DFT results

Cs3Cr2Br7 [I4/mmm, #139] by HSE06 → calculated E_gap 0.20 eV
Sr2NpZrS6 [P21/c, #14] by HSE06 → calculated E_gap 2.48 eV